Simulation summary

Sr$_4$MgO$_5$ (I4/mmm); MACE-MPA-0 (machine-learned potential); formation energy -2.72 eV/atom
HfZrMo2Si2 (Pmn21); MS0 (remark: doubtful: it includes the strain energy of another functional's geometry); formation energy -0.62 eV/atom
WNi$_2$Si$_3$ (R3m); RPA@r2SCAN; formation energy -0.06 eV/atom
Hf$_5$C$_4$Se (R$\bar{3}$m); SevenNet-0 (machine-learned potential); formation energy -1.10 eV/atom
Zr$_6$SiSb$_2$ (P$\bar{6}$2m); AM05 (remark: doubtful: it includes the strain energy of another functional's geometry); formation energy -0.79 eV/atom
NaScSe2 (P3m1); HSE06; formation energy -1.73 eV/atom
CuZrF$_6$ (P$\bar{3}$); SevenNet-l3i5 (machine-learned potential); formation energy -2.80 eV/atom
Cd$_2$Ga$_2$Sn$_3$ (C2/c), P$\bar{1}$ ordered phase, 75% dissimilar pairs; PBEsol; formation energy 0.06 eV/atom